Q: What does r²SCAN ΔSCF on r²SCAN+rVV10 geometries give for an N atom (in C8H12HfNO2; bonded to 2 C and Hf) of the adsorbed product of the step O-Hf(C5H5)(NMe2)2* + HCOOH → O-Hf(C5H5)(NMe2)(O2CH)* + HNMe2 (earlier: HfCp(NMe2)3 binds at O-H and loses NMe2 as HNMe2) on α-cristobalite SiO2(101) with 4.9 single silanols per nm² (coverage 0.61 per nm²) (remark: its lab check passed, but had no case like this; the product may have lower forms)?
A: The N 1s binding energy (referenced to the vacuum level of the adsorbate-free surface, calibrated to one measured line) is 403.18 eV.

Q: What does HSE06 ΔSCF on r²SCAN+rVV10 geometries give for an N atom (in BClH2N; bonded to 2 H and B; donating an H bond to N) of the adsorbed product of the step N-BCl2* + NH3 → N-BCl(NH2)* + HCl (earlier: BCl3 binds at N-H and loses Cl as HCl) on NH2/NH-terminated β-Si3N4(0001) with 6.0 NH2 nm⁻² and 6.0 NH nm⁻² (surface coverage 0.67 nm⁻²) (remark: its lab check passed, but had no case like this; the product may have lower forms)?
A: The N 1s binding energy (referenced to the vacuum level of the adsorbate-free surface, calibrated to one measured line) is 402.53 eV and the ΔE_B(N 1s) relative to the substrate line is 2.09 eV.

Task: estimate the PBEsol ΔSCF on r²SCAN+rVV10 geometries result for an N atom (bonded to 2 C and Hf, and to Ru of the surface; one of 3 alike) of intact adsorbed Hf(NEtMe)4 on pristine Ru(0001) (surface coverage 0.63 nm⁻²) (remark: its lab check passed, but had no case like this).
Answer: N 1s XPS peak position on a Fermi-referenced binding-energy scale calibrated with one measured line 398.76 eV

Task: estimate the r²SCAN ΔSCF on r²SCAN+rVV10 geometries result for a surface N atom (bonded to H and 2 Hf, and to Mo of the adsorbate; level with the adsorbate-free surface's top heavy atom) beside the adsorbed product of the step N-H* + MoO2Cl2 → N-MoO2Cl* + HCl on aminated monoclinic HfO2(001), with 3.8 bridging NH2 and 3.8 bridging OH per nm² (coverage 0.95 per nm²) (remark: its lab check passed, but had no case like this; the surface is metastable, as it has a lower form; the product may have lower forms).
Answer: N 1s binding energy (referenced to the vacuum level of the adsorbate-free surface, calibrated to one measured line) 401.09 eV

Q: What does PBEsol ΔSCF on r²SCAN+rVV10 geometries give for an N atom (in C2H7AlN; bonded to 2 H and Al; accepting 2 H bonds from N, donating an H bond to N) of the adsorbed product of the step N-AlEt2* + NH3 → N-AlEt(NH2)* + C2H6 (earlier: AlEt3 monomer binds at N-H and loses Et as C2H6) on AlN(10-10) surface with every topmost Al capped by one NH2 and every topmost N by one H (surface coverage 1.08 nm⁻²) (remark: its lab check passed, but had no case like this; the product may have lower forms)?
A: The N 1s binding energy (referenced to the vacuum level of the adsorbate-free surface, calibrated to one measured line) is 401.70 eV and the ΔE_B(N 1s) relative to the substrate line is 0.76 eV.

Task: estimate the r²SCAN ΔSCF on r²SCAN+rVV10 geometries result for an N atom (in C8H24N4Ta; bonded to 2 C and Ta; one of 3 alike) of reacted Ta(NMe2)5 (split into C6H18N3Ta (on Si) and 2 × C2H6N (on Si)) on bare Si(100), with buckled dimers (p(2×2)) (coverage 0.85 per nm²) (remark: its lab check passed, but had no case like this; other products may be lower).
Answer: N 1s binding energy (referenced to the vacuum level of the adsorbate-free surface, calibrated to one measured line) 404.34 eV

Task: estimate the HSE06 ΔSCF on r²SCAN+rVV10 geometries result for an N atom (bonded to 2 C) of intact adsorbed 1,2,4-triazole on amorphous Al2O3 bearing 7.2 OH groups per square nanometer (surface coverage 0.90 nm⁻²) (remark: one small patch, and a learned potential made the glass; the surface is metastable, as it has a lower form).
Answer: N 1s binding energy (referenced to the vacuum level of the adsorbate-free surface, calibrated to one measured line) 404.94 eV

Task: estimate the PBEsol ΔSCF on r²SCAN+rVV10 geometries result for an N atom (bonded to 2 C and Ti, and to Mo of the surface; one of 3 alike) of intact adsorbed Ti(NMe2)4 on bare Mo(110) (coverage 0.89 per nm²) (remark: its lab check passed, but had no case like this).
Answer: N 1s XPS peak position on a Fermi-referenced binding-energy scale calibrated with one measured line 398.79 eV